thermal ALD of Ni on Ni(111) from Ni(acac)2, then NH3, doses: 10 Pa for 2 s then 100 Pa for 10 s, with 5 s purges, acac: acetylacetonate
functional: a mean-field microkinetic model on optB88-vdW//rev-vdW-DF2 (worse than guessing on published processes)
remark: this model missed its lab check; the model has no sink for the precursor's carbon, so any that stays limits growth; saturation is unsure, as dense layers rebuild the surface; self-limited growth, with solid C favoured
net growth per cycle (GPC) of Ni at 300 °C: 0.88 atoms/nm²